r2SCAN+rVV10 predicts that a surface Hf atom (bonded to 6 O, and to Cl of the adsorbate; 3.1 Å below the adsorbate-free surface's top heavy atom) beside the adsorbed product of the step O-H* + HfCl4 → O-HfCl3* + HCl on amorphous HfO2 with 6.7 OH per nm² (coverage 0.84 per nm²) (remark: one small patch, and a learned potential made the glass; the product may have lower forms) has a shortest bond length Hf-O of 2.04 Å, a longest bond length Hf-O of 2.23 Å and a bond length Hf-Cl (to the adsorbate) of 2.88 Å.